Simulation summary

At the GGA-PBE level, a sheet of Ge2Sb2S5 [P-3m1] (2 layers) shows an electron affinity of 4.91 eV.
According to PET-OMAD-S (machine-learned potential), BiSb [R3m] has a volume per atom of 32.3 Å3/atom.